{"compound": "(O₂)_i in amorphous In–Ga–Zn–O (In:Ga:Zn = 1:1:2)", "system": "charge -1, as a superoxide ion, with O bonded to Ga at 2.10 Å, In at 2.38 Å, and O bonded to Zn at 2.06 Å", "method": "r²SCAN", "remark": "a learned potential made the glass", "d_O–O [Å]": 1.315, "maximum harmonic wavenumber ν̃_max of the defect atoms, host held fixed [1/cm]": 1200, "mean QTAIM charge of those O atoms [e]": -0.41}